DFT results

| Compound | Method | Remark | Minimum thermal conductivity κ_min at 300 K from the Cahill model [W m⁻¹ K⁻¹] | Cahill minimum lattice thermal conductivity κ_min at high temperature [W m⁻¹ K⁻¹] | Longitudinal sound velocity [km/s] | Transverse sound speed cT [km/s] |
|---|---|---|---|---|---|---|
| glassy Ge₂₆As₅Te₄₄Se₂₅ (at.%) | r²SCAN+rVV10 | a learned potential made the glass; its conductivities tend to be high | 0.26 | 0.26 | 2.26 | 1.26 |
| amorphous Hf54Sr46 oxide | r²SCAN+rVV10 | a learned potential made the glass | 0.72 | 0.77 | 4.22 | 2.18 |